Calculated properties

crystal & system & theory & remark & result \\
\hline
(101)-oriented alpha-cristobalite SiO$_{2}$ with a silanol number of 4.9 OH/nm2 (all single silanols) & reaction O-WF5* + AcOH → O-WF4(OAc)* + HF (co-reactant's ligand exchange; following O-H* + WF6 → O-WF5* + HF; the grafted W is bonded to one O of the surface), simulation cell of area 1.63 nm² & transition-state theory on rev-vdW-DF2//r²SCAN+rVV10 & r2SCAN+rVV10 missed its lab check on barriers; a lower path may exist; the products lie above the transition state & log10 of the pseudo-first-order rate constant (s⁻¹) for reaction of a free site with the gas at 1 Torr and 100 °C -3.3; log10 of the pseudo-first-order rate constant (s⁻¹) for reaction of a free site with the gas at 1 Torr and 200 °C -2.8; log10 of the pseudo-first-order rate constant (s⁻¹) for reaction of a free site with the gas at 1 Torr and 300 °C -2.4; log10 of the pseudo-first-order rate constant (s⁻¹) for reaction of a free site with the gas at 1 Torr and 400 °C -2.1; base-10 log of the elementary-step rate constant, in s⁻¹, from the adsorbed initial state at 100 °C -2.4; base-10 log of the elementary-step rate constant, in s⁻¹, from the adsorbed initial state at 200 °C 0.5 \\
hydrogen-terminated silicon (110) with one Si-H bond per top-layer atom & etch step Br2(g) → Br (held as an anion, near the surface but with no covalent bond to it) + Br (on the site's own Si and its neighbour Si), with the surface's Si-Si (the named bond) parted (the first reaction of Br2 near the Si-Si chain bond of (*Si)(*SiH)SiBr2; once the site has reacted with 1 HBr), in-plane cell area of 1.25 nm² & transition-state theory on RPBE//r²SCAN+rVV10 & r2SCAN+rVV10 missed its lab check on barriers; another bond may react more easily & log₁₀[r(1 Torr, 25 °C)/s⁻¹] for reaction from the gas phase (r per free site) -11.8; log₁₀[r(1 Torr, 250 °C)/s⁻¹] for reaction from the gas phase (r per free site) -5.8; log₁₀[r(1 Torr, 600 °C)/s⁻¹] for reaction from the gas phase (r per free site) -2.5 \\
clean Ge(111)-(2×2) adatom reconstruction & reaction GeH3SiH3(g) → GeH2SiH3* + H* (dissociative adsorption; GeH2SiH3 goes to the Ge rest atom and H to the Ge adatom) at an adatom and the nearest rest atom (bare Ge and bare Ge), surface supercell of 1.66 nm² & transition-state theory on rev-vdW-DF2//r²SCAN+rVV10 & r2SCAN+rVV10 missed its lab check on barriers; a lower path may exist & log10 of the gas-surface reaction rate in s⁻¹ per free site at a reactant gas pressure of 1 Torr and 300 °C -2.5; log10 of the gas-surface reaction rate in s⁻¹ per free site at a reactant gas pressure of 1 Torr and 400 °C -2.0; log10 of the gas-surface reaction rate in s⁻¹ per free site at a reactant gas pressure of 1 Torr and 500 °C -1.5; log10[k(300 °C)/s⁻¹], starting from the adsorbed state 5.1; log10[k(400 °C)/s⁻¹], starting from the adsorbed state 6.0; log10[k(500 °C)/s⁻¹], starting from the adsorbed state 6.6 \\